First-principles data

Crystal	Space group	Case	Functional	Remark	Surface energy [J/m^2]
ordered LiSrSb$_{0.75}$As$_{0.25}$	Pmn2$_1$	(011) face	r2SCAN+rVV10	-	0.80
La$_3$Al$_2$O$_7$ (lanthanum aluminum oxide)	I4/mmm	(103) face	DFT-r2SCAN	-	1.30
Cs2Rb2PdTe2Cl2	Cmmm	(110) surface	r2SCAN+rVV10	-	0.33
Ca$_9$Ge$_2$S$_8$	Cm	(010) face	DFT-r2SCAN	-	0.51
TiNiCu intermetallic	I4mm	(110) face, no spin	DFT-r2SCAN	-	1.93
Ca5Si3	I4/mcm	(102) surface	DFT-r2SCAN	-	0.82
Na$_2$Sr$_4$(O$_2$)$_5$	C2/m	(001) face	DFT-r2SCAN	-	0.25
MgAs$_2$ (magnesium arsenide)	I4$_1$22	(100) face	DFT-r2SCAN	-	0.69
Ca$_2$BiTaO$_6$ (calcium bismuth tantalum oxide)	R3	(02$\bar{2}$1) face	DFT-r2SCAN	perhaps lowered by a distortion	1.06
Ag$_2$W$_2$O$_7$ (silver tungsten oxide)	Fd$\bar{3}$m	(111) face	DFT-r2SCAN	-	0.86
SrAgGa$_6$ intermetallic	P4/mmm	(101) face	DFT-r2SCAN	-	0.88
SrLa$_2$Ga$_2$O$_7$ (strontium lanthanum gallium oxide)	Ama2	(100) face	DFT-r2SCAN	may be polar	2.59
AlV$_3$O$_9$ (aluminum vanadium oxide)	C2/c	(001) face	DFT-r2SCAN	-	0.60
Pd2AlO6	Cmmm	(010) surface	DFT-r2SCAN	-	0.72
Tb3Pd3Ga8	Imm2	(010) surface	DFT-r2SCAN	-	1.22
Zr$_4$C$_2$PCl$_2$	P6$_3$/mmc	(0001) face	DFT-r2SCAN	-	0.02